Computed values

r2SCAN+rVV10 gives the reaction O-Si(SiCl3)Cl2* + OH → O-Si(SiCl3)Cl(OH)* + Cl (ligand's substitution by a radical; following O-H* + Si2Cl6 → O-Si(SiCl3)Cl2* + HCl; the grafted Si is bonded to one O of the surface; SiCl3 = trichlorosilyl) on OH-terminated α-cristobalite SiO2(101) with 4.9 OH nm⁻² as single silanols (periodic cell with a 1.63 nm² cross section) a highest occupied level of the slab relative to the vacuum level after the reaction and removal of any gaseous product of -7.50 eV, a vacuum-aligned lowest empty level of the slab after reaction and purge of any gaseous product of -1.44 eV and a net change over the step in the simulation cell's out-of-plane dipole (positive outwards, initial surface to final surface, any gas-phase product removed) of 0.25 e Å.